DFT results

Q: What does r2SCAN give for MgGaO4B (Pnma)?
A: The clamped-ion permittivity ε_∞ computed with the r2SCAN functional is 3.16.

Task: estimate the HSE06 result for the copper platinum fluoride CuPtF6 (P-1).
Answer: calculated minimum direct energy gap 3.14 eV, density 6.05 g cm⁻³ and signed distance to the hull of all other phases (positive above) -69 meV per atom

Q: What does r2SCAN give for Y4Pd3Ga16 (P4/mmm)?
A: The net spin moment is 0.0 μB/atom.

Q: What does r2SCAN give for the Pd-Zn-In compound PdZnIn (Cmcm)?
A: The ρ_ph(300 K) along the best-conducting direction (r2SCAN) is 8.72 μΩ·cm, the resistivity anisotropy ρ_max/ρ_min (r2SCAN) is 2.20, the electrical resistivity due to phonon scattering at 77 K, calculated with Ziman's formula and the r2SCAN functional is 2.58 μΩ·cm, the r2SCAN relative temperature coefficient of the electron-phonon resistivity, d(ln ρ)/dT, at 300 K is 0.344 % per K, the τ_Drude (300 K, r2SCAN) is 9.8 fs and the intraband plasma energy at the r2SCAN level is 6.35 eV.

Q: What does r2SCAN give for the Ba-Ir-Ga compound BaIrGa6 (P4/mmm)?
A: The net spin moment is 0.0 μB/atom.

Task: estimate the r2SCAN+rVV10 result for orthorhombic MgGeN2 (Pna21).
Answer: density 4.44 g cm⁻³, signed distance to the hull of all other phases (positive above) -261 meV per atom and cohesive energy E_c 4.65 eV per atom
When it is measured, the density is 4.41 g/cm³ (X-ray density, X-ray powder diffraction).

Q: What does r2SCAN give for wurtzite-stannite HgAg2GeS4 (carriers: holes, per-atom: 0.1)?
A: The superconducting T_c at 0.1 holes/atom (r2SCAN) is 0.4 K, the anisotropic T_c at a doping of 0.1 holes per atom (r2SCAN) is 0.5 K, the electron-phonon coupling strength calculated with r2SCAN at a hole concentration of 0.1 per atom is 0.44 and the ω_log (r2SCAN, 0.1 holes/atom) is 7.8 meV.

Task: estimate the r2SCAN result for the yttrium cobalt silicide YCo2Si2 (I4/mmm).
Answer: smallest zone-centre mode Grüneisen parameter γ_i (ω > 50 cm⁻¹) 1.14, Grüneisen constant of the highest-wavenumber vibration at the Brillouin zone centre 2.21, dω/dP of the highest-frequency Γ-point mode 5.84 cm⁻¹ per GPa, highest Γ-point phonon frequency without LO–TO splitting 409 1/cm, Raman pressure coefficient ∂ω/∂p (highest-frequency Raman line) 5.84 cm⁻¹ per GPa and B (hydrostatic compression) 155 GPa